With r2SCAN+rVV10, we obtain for monoclinic CaCuGe2O6 [C2/c, #15] a net magnetization of 0.00 Bohr magnetons per atom.
Calculations on monoclinic Nb2SiTe4 [P21/c, #14] with PBE yield a volume of 29.0 Å³ per atom.
Calculations on tetragonal Rb2BeHfO4 [I-4, #82] with r2SCAN+rVV10 yield a net magnetization of 0.00 Bohr magnetons per atom.
With HSE06, we obtain for KAgBi2O4 [C2] a calculated E_g^dir of 2.25 eV.